First-principles data

Q: What does harmonic transition-state theory on RPBE//rev-vdW-DF2 give for the reaction RhF6* → RhF5* + F* on Si-terminated MnP-type RhSi(011) (axes b < a < c) precovered with 10.1 F per nm² (periodic surface cell of 1.58 square nanometres) (remark: the layer has a lower arrangement that the search missed; the saddle has no imaginary mode on a rigid slab; a structure isn't fully relaxed; the surface itself rearranges; the layer rearranges into a higher form than its reference, and a lower one may exist; may include a further rebuilding of the surface; any barrier to entering the layer is left out; may be too fast, as any rise to the separated fragments isn't counted)?
A: The log10 of the reaction probability per collision from the gas (300 °C, if the layer doesn't block it) is 0.0.

Q: What does DFT-LDA give for single-layer TiOI2 with the NbOI2-type structure (optimized from a polar starting geometry) (remark: not checked against measurements; rough, as the gap is nearly or fully closed)?
A: The valence band maximum relative to the vacuum above is -5.224 eV and the conduction band minimum relative to the vacuum above is -5.306 eV.

Q: What does HSE06 hybrid DFT give for a complex of gallium on the tin site and nitrogen on the oxygen site (Ga_Sn–N_O) in rutile tin(IV) oxide (charge -1, spin 1/2, about C2v symmetry, nucleus: N with 1 Ga at 2.03 Å and 2 Sn at 2.11 Å, part of the defect and with the most spin)?
A: The isotropic ¹⁴N hyperfine coupling a is 30.6 MHz, the axial ¹⁴N hyperfine coupling b (A∥ = a + 2b) is 41.5 MHz, the quadrupole coupling eQVzz/h of ¹⁴N is 4.22 MHz, the field-gradient asymmetry η is 0.09, the net spin on the atom (in its Voronoi cell) is 0.943 electrons and the net s spin on the atom (in its PAW sphere) is 0.023 electrons.

Task: estimate the r2SCAN+rVV10 result for single-layer NbOCl2 with the NbOI2-type structure (ε = -2% along the M–O chain direction, halogen-bridged axis held fixed, relaxed from a polar initial structure) (remark: this method missed its lab check; it has no polar well).
Answer: polar displacement of the metals along the metal-oxygen chain axis 0.000 Å

Task: estimate the r2SCAN on HSE06 geometries result for a complex of gallium on the magnesium site and lithium on the magnesium site (Ga_Mg–Li_Mg) in MgO (magnesium monoxide) (charge +1, spin 1/2, about Cs symmetry, nucleus: O with 1 Ga at 1.99 Å, 4 Mg at 2.08 to 2.18 Å and 1 Li at 2.18 Å, 3.0 Å from the atom with the most spin, mean of 2 alike) (remark: HSE06, which gave the structure, may spread the hole too far; in a test radical the isotropic part was over 25% off the all-electron value).
Answer: isotropic ¹⁷O hyperfine coupling a -1.91 MHz and axial ¹⁷O hyperfine coupling b (A∥ = a + 2b) -3.61 MHz

Q: What does r2SCAN+rVV10 give for the band of the torsion of OH bonded to Si (one mode per cell) at the reacting site after the step Hf-O-H* + ZrCl4 → Hf-O-ZrCl3* + HCl (earlier: HfCl4 binds at O-H and loses Cl as HCl, then H2O replaces the grafted group's Cl with OH, releasing HCl (three times)) on α-cristobalite SiO2(101) surface with 4.9 single silanol groups per nm² (slab model with a cell area of 1.6 nm²) (remark: not checked against measurements; the product may have lower forms; less sure, as it couples to atoms that were held)?
A: The infrared intensity (per cell, field normal to the surface) is 0.3 km/mol.

Q: What does r2SCAN meta-GGA give for diffusion of interstitial palladium in Ni2Si (dinickel silicide) (space group #62) (lattice parameters b < a < c)?
A: The Bader charge of Pd (in the lowest state) is -0.44 e, the magnetic moment of Pd (in the lowest state) is 0 μB, the relaxation volume (in the lowest state) is 22.8 Å³, the shortest Pd-Si distance (in the lowest state) is 2.41 Å and the shortest Pd-Ni distance (in the lowest state) is 2.64 Å.

Task: estimate the transition-state theory with Eckart tunneling on r2SCAN-D4//ωB97X-D3(BJ) result for the gas-phase silylation reaction GeH4 + SiHCl3 → GeH3SiCl3 + H2 (remark: not checked against measurements).
Answer: log10 of the rate constant in cm³ molecule⁻¹ s⁻¹ (100 °C, high-pressure limit) -48.1, log10 of the rate constant in cm³ molecule⁻¹ s⁻¹ (200 °C, high-pressure limit) -40.9, log10 of the rate constant in cm³ molecule⁻¹ s⁻¹ (300 °C, high-pressure limit) -36.0 and log10 of the rate constant in cm³ molecule⁻¹ s⁻¹ (400 °C, high-pressure limit) -32.6

Task: estimate the r2SCAN ΔSCF on r2SCAN+rVV10 geometries result for a Mo atom (bonded to 6 F, and to O of the surface) of intact adsorbed MoF6 on bare β-Ga2O3(010) (coverage 0.73 per nm²) (remark: its lab check passed, but had no case like this; the surface is metastable, as it has a lower form; partly dissociated, with a bond stretched by over 18%; its calibration, in a metal, may not carry over; at best metastable, as a reacted form is lower; a bond of the surface opens; less sure, as electrons probably drifted into a level that the hole pulls down; functionals disagree widely; less sure for a transition metal in a compound).
Answer: core-level Mo 3d5/2 binding energy (from the vacuum level of the adsorbate-free surface, calibrated to one measured line) 239.73 eV

Q: What does harmonic transition-state theory on optB88-vdW//rev-vdW-DF2 give for AlI3* → AlI2* + I* on Al/Ni-terminated NiAl(110) with 1.2 iPr-dad per nm² (1.64 nm² cell, iPr-dad: 1,4-diisopropyl-1,4-diazabutadiene) (remark: the same calculation in rev-vdW-DF2 missed its lab check on clean surfaces' barriers; an earlier saddle may be higher; may be too fast, as any rise to the separated fragments isn't counted)?
A: The log10 of the reaction probability per collision from the gas (300 °C, if the layer doesn't block it) is 0.0.

Task: estimate the r2SCAN on HSE06 geometries result for vanadium on the silicon site in sinoite (disilicon dinitride oxide) (defect charge -2, electron spin 3/2, point symmetry ~C1).
Answer: net spin on all the N atoms 0.23 electrons, net spin on all the O atoms 0.08 electrons, net spin on all the Si atoms 0.12 electrons and net spin on all the V atoms 2.57 electrons

Q: What does rev-vdW-DF2 give for the band of the skeletal bend at CH bonded to two C and Ru (mixed with the antisymmetric Ru-C stretch of CH bonded to two C and Ru; 2 modes per cell) at the reacting site after the step RuCp2 → Ru(C5H5)* + C5H5* on Ir(111) with 0.25 ML of O in fcc hollows, (2×2) (slab model with a cell area of 1.0 nm²) (remark: such values missed their lab check in r2SCAN+rVV10; the product may have lower forms)?
A: The harmonic wavenumber (intensity-weighted mean) is 563 cm-1.

Task: estimate the r2SCAN meta-GGA result for an O atom (bonded to 1 In and 3 Zn; 3.19 Å from the defect) at an O vacancy holding one H (charge +1; as H on metal; the missing O was bonded to 1 In and 3 Zn; nearest metals Zn at 1.9 Å, Zn at 2.0 Å, In at 2.3 Å, Zn at 2.6 Å and Zn at 3.4 Å) in a-In-Zn-O (cation ratio In:Zn = 1:2) (remark: such values missed their lab check; a learned potential made the glass).
Answer: quadrupole coupling C_Q of ¹⁷O 4.02 MHz and field-gradient asymmetry η 0.25

Task: estimate the HSE06 hybrid DFT result for wurtzite Al0.67Sc0.33N co-doped with Ca (4.17% of cation sites) and Hf (4.17% of cation sites) (no applied stress, one SQS realization with cell contents Al28Sc16Hf2Ca2N48, uniformly poled (one domain)) (remark: the same calculation in r2SCAN+rVV10 missed its lab check).
Answer: piezoelectric constant d33 27.7 pm/V, piezoelectric constant d31 -10.1 pm/V, piezoelectric constant d15 -2.5 pm/V and piezoelectric constant d33,f of a clamped film (along c) 13.57 pm/V

Task: estimate the harmonic transition-state theory on r2SCAN+rVV10//rev-vdW-DF2 result for the surface reaction SiH4_ad → SiH3_ad + H_ad on Si-terminated MoSi2(112) (tetragonal phase) in the presence of 6.5 coadsorbed I per nm² (periodic surface cell of 1.24 square nanometres) (remark: the same calculation in rev-vdW-DF2 missed its lab check on clean surfaces' barriers; the surface itself rearranges; the layer has a lower arrangement that the search missed).
Answer: log10 of the forward rate constant in s⁻¹ (200 °C) -1.3, log10 of the forward rate constant in s⁻¹ (300 °C) 0.9 and log10 of the forward rate constant in s⁻¹ (400 °C) 2.4

Task: estimate the GGA-PBEsol result for an ideal fcc Cu crystal (stretched perpendicular to the (117) plane at 0 K, zero lateral and shear strain, smallest unit cell, which cannot slip, positive values tensile).
Answer: normal stress (at 18% strain) 22.7 GPa, normal stress (at 21% strain) 24.3 GPa, normal stress (at 24% strain) 25.4 GPa, normal stress (at 27% strain) 26.0 GPa, normal stress (at 30% strain) 26.3 GPa and normal stress (at 33% strain) 26.4 GPa

Task: estimate the ωB97X-D3(BJ) result for the pre-reaction complex of the gas-phase protolysis Ta(CH3O)Cl4 + CH3OH → Ta(CH3O)2Cl3 + HCl (spin multiplicity 1).
Answer: entropy at 298 K and 1 bar relative to the separated reactants -159.8 J/(mol K) and total Hirshfeld charge on the first reactant's atoms -0.22 e

Task: estimate the r2SCAN on HSE06 geometries result for C on O's site next to Sc on Hf's site in HfZrO4 (space group Pc) (polar orthorhombic phase, Hf and Zr in alternate (001) planes, charge +2, spin 1/2, on the O site with 1 Hf and 2 Zr at a mean 2.11 Å, about C1 symmetry, nucleus: Hf with 7 O at 2.02 to 2.30 Å and 1 C at 2.66 Å, 2.66 Å from the atom with the most spin) (remark: the isotropic part lacks core polarization).
Answer: isotropic ¹⁷⁷Hf hyperfine coupling a 6.55 MHz and axial ¹⁷⁷Hf hyperfine coupling b (A∥ = a + 2b) 0.30 MHz

Task: estimate the r2SCAN with half a core hole result for an O atom (neighbours Ga at 1.80 Å (which has 4 O), Ga at 1.84 Å (3 O); 2.34 Å from the defect) at an O vacancy (charge 0; the missing O was bonded to 3 Ga; nearest metals Ga at 1.2 Å, Ga at 1.7 Å, Ga at 2.6 Å, Ga at 3.1 Å and Ga at 3.1 Å) in a-Ga-Zn-O (cation ratio Ga:Zn = 5:1) (remark: such values missed their lab check; a learned potential made the glass; includes a lasting rearrangement of the glass).
Answer: shift of the onset of the O K-edge absorption (relative to the same atom without the defect) -1.10 eV and shift of the centroid of the O K-edge absorption (relative to the same atom without the defect) -0.73 eV

Q: What does r2SCAN+rVV10 give for a surface O atom (bonded to H and 3 Y; 0.2 Å above the adsorbate-free surface's top heavy atom) beside reacted MeOH (split into CH3O (on Y) and H (on O)) on adsorbate-free Y2O3(111) in the bixbyite structure (θ = 0.52 nm⁻²) (remark: other products may be lower)?
A: The bond length O-H is 0.96 Å, the shortest bond length O-Y is 2.40 Å and the longest bond length O-Y is 2.45 Å.

Q: What does r2SCAN meta-GGA give for the O-O pair (interstitial O) in Mo (space group Im-3m) (108-site supercell, 2.45 Å apart, sharing no host neighbours, each O beside 4 Mo) (remark: not checked against measurements; the interaction reaches far, so further shells and periodic images may matter)?
A: The binding energy (positive if they attract) is 0.896 eV.

Task: estimate the r2SCAN ΔSCF on r2SCAN+rVV10 geometries result for a C atom (bonded to 2 C and 2 Co) of intact adsorbed dicobalt hexacarbonyl tert-butylacetylene on adsorbate-free Ru (0001) facet (θ = 0.63 nm⁻²) (remark: its lab check passed, but had no case like this; partly dissociated, with a bond stretched by over 18%).
Answer: core-level C 1s binding energy (from the Fermi level, calibrated to one measured line) 283.22 eV

Q: What does r2SCAN meta-GGA give for manganese on the scandium site (Mn_Sc) in C-type scandium sesquioxide (8a site, CN = 6 (O), d_avg = 2.12 Å)?
A: The unpaired electrons (charge +1) is 3, the unpaired electrons (charge 0) is 4, the unpaired electrons (charge -1) is 5, the local moment on the Mn atom (charge +1, in its PAW sphere) is 2.90 μB, the local moment on the Mn atom (charge 0, in its PAW sphere) is 3.73 μB and the local moment on the Mn atom (charge -1, in its PAW sphere) is 4.49 μB.

Q: What does r2SCAN meta-GGA give for a free-standing 1.07 nm diameter [0001] nanowire of Ti (space group P63/mmc) (24 atoms per repeat) (remark: magnetic here, unlike the bulk, perhaps spuriously; functionals differ widely on its moments)?
A: The density of states at the Fermi level is 0.818 states/(eV atom).